Computed values

crystal; space group; system; method; remark; result
rubidium zinc bismuth fluoride (RbZnBiF₆); P312; -; r2SCAN meta-GGA; doubtful: two programs disagree under PBEsol; lattice constant c 5.894 Å
SrBeSbH; P3m1; -; HSE06 hybrid DFT; -; "theoretical smallest direct gap 2.763 eV; hole mass (harmonic mean over directions) 0.412 m_e"
ZrHfGeS6; P3m1; on the lattice of ZrTiGeS6; HSE06 hybrid DFT; -; theoretical band gap 1.1 eV
MoSiGe; P3₂12; -; optB88-vdW; doubtful: the gap is so narrow that the bands may be crossed or inverted; theoretical smallest direct gap 0.344 eV